According to HISS + transition-state theory with a kT/h prefactor, unsaturated Si bond on an Si atom bonded to one Ge, one O and one Si near the interface of HfO2/SiO2 on Si0.75Ge0.25(001) with the in-plane lattice constant of Si (0.6 Å into the Si0.75Ge0.25 from interface 1, the upper (001) face of Si0.75Ge0.25 against SiO2, total charge 0, reaction: Si-F → bare Si + F in a nearby bond) (remark: one path at one site in one model; more than one step, with one saddle converged; a lower spin state wasn't relaxed; not checked against measurements) has a log10 of the forward rate per second at 125 °C of -27.5, a log10 of the forward rate per second at 400 °C of -10.7, a log10 of the reverse rate per second at 125 °C of 3.9 and a log10 of the reverse rate per second at 400 °C of 7.8.